Formula  Space group  Theory  DOS at E_F with SOC [per eV per atom]  Cohesive energy with SOC [eV/atom]
Nb5Rh4Ir  P4/mmm  r2SCAN meta-GGA  0.80  6.40